MnTiCl6 (space group R-3, #148), strained +2.25% in shear between [11-20] and [0001] by HSE06 → maximum atom-resolved spin moment 4.573 Bohr magnetons, E_strained − E_unstrained 0.854 meV/atom, stress in shear 0.507 GPa
SnSi4Ge4C (space group Cm, #8), +1.5% equibiaxial strain in (100) by r²SCAN → computed energy gap 0.00 eV
CaLuSeS (space group P4mm, #99) by r²SCAN → V/N 22.2 Å^3/atom
Ba5Bi2O2 (space group P4/mmm, #123) by PBEsol → enthalpy of formation -1.73 eV atom⁻¹
Sc3Tl (space group Pm-3m) by optPBE-vdW (remark: without LO-TO splitting) → highest optical phonon frequency at Γ 217 cm⁻¹
ScO2 (space group C2/m, #12), +2.4% biaxial (001) strain at constant perpendicular cell length by r²SCAN → electron effective mass 1.62 mₑ
CaSiP2O8 (space group C2/c, #15) by r²SCAN → shortest P nearest-neighbour distance 1.501 Å, largest P–ligand distance in the first coordination shell 1.555 Å
Hf2CoAl3 (space group Cmmm, #65) by PBEsol → V/N 16.2 Å^3/atom
InAl4Sb5 (space group Imm2, #44) by PET-OMat-S (machine-learned potential) → lowest optical-branch frequency at the BZ center (negative for an imaginary mode) 40.91 cm⁻¹
alpha-CF4 (space group C2/c, #15) by LMBJ → computed energy gap 16.59 eV
WMoIr2Co4 (space group Amm2, #38) by mBEEF → V/N 12.4 Å^3/atom
Ru2PO5 (space group I41/amd, #141) by PBEsol → V/N 11.3 Å^3/atom